[optB88-vdW] Mg3Au (space group P63/mmc), +0.8% biaxial strain in the (0001) plane: computed band gap = 0.00 eV
[PBE+U] Mg₃FeNi₈O₁₆ (space group R3m): largest spin moment on one atom = 4.240 μB
[PET-OMAD-S (machine-learned potential)] potassium phosphide (space group P6₃/mmc): shear modulus (Hill average) = 6.51 GPa, Young's modulus (Hill average) = 16.94 GPa, elastic constant C11 = 24.04 GPa, elastic constant C12 = 13.32 GPa, elastic constant C13 = 4.99 GPa, elastic constant C33 = 33.02 GPa
[GGA-PBEsol] CuAu-ordered Ga₂AsP (space group P4̄m2), ε_biax = -4.5% in the (001) plane, all other strains zero: mean electron effective mass = 0.30 m_e
[GGA-PBEsol] Sc₅InN₆ (space group Cmmm), ε_biax = -3% in the (001) plane, all other strains zero: mean distance to the nearest neighbour = 2.155 Å, shortest distance from Sc to its first shell of neighbours = 2.114 Å, longest distance from Sc to its first shell of neighbours = 2.249 Å
[GGA-PBEsol] WMo (space group Cmmm), (100) plane strained biaxially by +2% (remark: without LO-TO splitting): highest zone-center phonon frequency = 227 cm-1
[GGA-PBEsol] TaSiC₂ (space group P3m1): density = 7.949 g/cm³, mean distance to the nearest neighbour = 1.960 Å, lattice constant a = 3.214 Å, lattice constant c = 10.88 Å, mean distance from the Ta site to its 4 nearest neighbours = 2.062 Å
[HSEsol] NaCaAsO₄ (space group Pnma): computed smallest direct gap = 5.368 eV